Simulation summary

vdW-DF-cx run on Sn₂Si₄C₅Ge [Pm, #6], -1.2% uniaxial strain along [100] finished: density of electronic states g(E) within roughly 0.4 eV on either side of the Fermi level = 0.095 states/eV per atom
GFN1-xTB (tight binding) run on SnGeSi₅C₅ [Cm, #8], -2% biaxial strain in the (001) plane finished: density of electronic states g(E) within roughly 0.4 eV on either side of the Fermi level = 0.179 states/eV per atom
WC run on Nb₃MoO₈ [Cmmm, #65], -1% biaxial strain in the (100) plane finished: density of electronic states g(E) within roughly 0.4 eV on either side of the Fermi level = 0.414 states/eV per atom, spin polarization near EF = -5.97 %, maximum atom-resolved spin moment = 1.442 μ_B
r2SCAN+D3(BJ)+SOC run on δ-molybdenum mononitride [P6₃mc, #186], +1.5% biaxial strain in the (0001) plane finished: density of electronic states g(E) within roughly 0.4 eV on either side of the Fermi level = 0.359 states/eV per atom
r²SCAN run on NiPdRh₄S₈ [F4̄3m, #216] finished: density of electronic states g(E) within roughly 0.4 eV on either side of the Fermi level = 0.610 states/eV per atom
PBE run on Pt₃CoSi₄ [P2₁/m, #11], +3% biaxial strain in the (010) plane finished: density of electronic states g(E) within roughly 0.4 eV on either side of the Fermi level = 0.279 states/eV per atom
r²SCAN run on MoNb₅CN₅ [P3m1, #156], at 8 GPa finished: density of electronic states g(E) within roughly 0.4 eV on either side of the Fermi level = 0.469 states/eV per atom
PBE+D3(BJ) run on W₂TiReS₈ [P3m1, #156], -1% uniaxial strain along [11-20] (remark: doubtful) finished: density of electronic states g(E) within roughly 0.4 eV on either side of the Fermi level = 0.302 states/eV per atom, spin polarization near EF = 12.00 %, maximum atom-resolved spin moment = 0.291 μ_B
PBEsol run on Ni2Si [Pnma] finished: density of electronic states g(E) within roughly 0.4 eV on either side of the Fermi level = 0.413 states/eV per atom
optB88-vdW run on Ta₂TiMoS₈ [Pmm2, #25], +1% biaxial strain in the (010) plane finished: density of electronic states g(E) within roughly 0.4 eV on either side of the Fermi level = 0.638 states/eV per atom, strain energy per atom = 3.038 meV atom⁻¹, mean in-plane normal stress in the tension-positive convention = 2.329 GPa
rSCAN run on lithium iron nitride (Li₃FeN₂) [Ibam, #72], +5.4% shear strain between [001] and [100] finished: density of electronic states g(E) within roughly 0.4 eV on either side of the Fermi level = 0.385 states/eV per atom, spin polarization near EF = 44.70 %, maximum atom-resolved spin moment = 1.994 μ_B
PBE+D3(BJ) run on Zr₃V₂S₂Se₈ [P3m1, #156] finished: density of electronic states g(E) within roughly 0.4 eV on either side of the Fermi level = 0.428 states/eV per atom, spin polarization near EF = 58.55 %, maximum atom-resolved spin moment = 1.217 μ_B
LDA run on tungsten disulphide (WS₂) [Pa3̄, #205] finished: density of electronic states g(E) within roughly 0.4 eV on either side of the Fermi level = 1.019 states/eV per atom
r²SCAN run on NbMo2VS8 [P-6m2] finished: density of electronic states g(E) within roughly 0.4 eV on either side of the Fermi level = 0.249 states/eV per atom, spin polarization near EF = -8.52 %, maximum atom-resolved spin moment = 0.995 μ_B
LDA run on TiCoSi [Pnma], +3% uniaxial strain along [010], other dimensions held finished: density of electronic states g(E) within roughly 0.4 eV on either side of the Fermi level = 0.783 states/eV per atom, strain energy per atom = 11.12 meV atom⁻¹, σ_uniaxial (tensile > 0) = 8.844 GPa
r²SCAN run on HfNbV₂O₈ [P2, #3] finished: density of electronic states g(E) within roughly 0.4 eV on either side of the Fermi level = 0.322 states/eV per atom, spin polarization near EF = 99.94 %, maximum atom-resolved spin moment = 1.515 μ_B
PBE run on In₃Na₅O₄ [Pmm2, #25], +1% uniaxial strain along [010] (remark: doubtful) finished: density of electronic states g(E) within roughly 0.4 eV on either side of the Fermi level = 0.129 states/eV per atom
PBE run on Co₃Ni₂Si₁₀ [Immm, #71], +2.4% uniaxial strain along [100], other dimensions held finished: density of electronic states g(E) within roughly 0.4 eV on either side of the Fermi level = 0.236 states/eV per atom, strain energy per atom = 6.464 meV atom⁻¹, σ_uniaxial (tensile > 0) = 6.501 GPa
vdW-DF-C09 run on YSc4AlN6 [P4mm], +2% biaxial strain in the (001) plane (remark: doubtful: the average over energy may be far from the value at the Fermi level itself, and can even change the other way) finished: density of electronic states g(E) within roughly 0.4 eV on either side of the Fermi level = 0.032 states/eV per atom
revPBE run on CrGa₂O₄ [Fd3̄m, #227] (remark: not the ground state; doubtful) finished: density of electronic states g(E) within roughly 0.4 eV on either side of the Fermi level = 0.481 states/eV per atom
r²SCAN run on Lu₂Zn₁₇ [R3̄m, #166], +2.4% biaxial strain in the (0001) plane finished: density of electronic states g(E) within roughly 0.4 eV on either side of the Fermi level = 0.221 states/eV per atom, strain energy per atom = 10.86 meV atom⁻¹, mean in-plane normal stress in the tension-positive convention = 4.593 GPa
r²SCAN run on ZrNb₃O₈ [Pmmm, #47] finished: density of electronic states g(E) within roughly 0.4 eV on either side of the Fermi level = 0.462 states/eV per atom
WC run on Pd₃Ni₄Ge₄Si [I4mm, #107], +2% biaxial strain in the (001) plane, other dimensions held finished: density of electronic states g(E) within roughly 0.4 eV on either side of the Fermi level = 0.455 states/eV per atom, strain energy per atom = 10.50 meV atom⁻¹, mean in-plane normal stress in the tension-positive convention = 5.763 GPa
PBE run on AgCuO₄ [Imma, #74], -1% uniaxial strain along [010] finished: density of electronic states g(E) within roughly 0.4 eV on either side of the Fermi level = 0.691 states/eV per atom, spin polarization near EF = -1.67 %, maximum atom-resolved spin moment = 0.024 μ_B, strain energy per atom = 0.541 meV atom⁻¹, σ_uniaxial (tensile > 0) = -1.149 GPa
PBE run on HfTi2SnS8 [C2/m] finished: density of electronic states g(E) within roughly 0.4 eV on either side of the Fermi level = 0.200 states/eV per atom
WC run on WFe [Cmmm], -2.4% biaxial strain in the (001) plane finished: density of electronic states g(E) within roughly 0.4 eV on either side of the Fermi level = 0.789 states/eV per atom, maximum atom-resolved spin moment = 1.897 μ_B
PBE run on MnFePtNi₉ [P4mm, #99] finished: density of electronic states g(E) within roughly 0.4 eV on either side of the Fermi level = 1.089 states/eV per atom, spin polarization near EF = -39.11 %, maximum atom-resolved spin moment = 3.161 μ_B
vdW-DF-cx run on Sn₄PtSe₁₀ [P3̄m1, #164], +3% uniaxial strain along [11-20], other dimensions held finished: density of electronic states g(E) within roughly 0.4 eV on either side of the Fermi level = 0.116 states/eV per atom
PBE+D3 run on In₆N₅P [P3m1, #156] finished: density of electronic states g(E) within roughly 0.4 eV on either side of the Fermi level = 0.072 states/eV per atom
SCAN run on TiMoCN [Cm, #8], -3.6% biaxial strain in the (001) plane finished: density of electronic states g(E) within roughly 0.4 eV on either side of the Fermi level = 0.323 states/eV per atom
PBEsol run on TaBi₂SbO₁₀ [P4mm, #99], at 3 GPa finished: density of electronic states g(E) within roughly 0.4 eV on either side of the Fermi level = 0.200 states/eV per atom
RPBE run on Tl4AgInH8 [Cmmm] finished: density of electronic states g(E) within roughly 0.4 eV on either side of the Fermi level = 0.209 states/eV per atom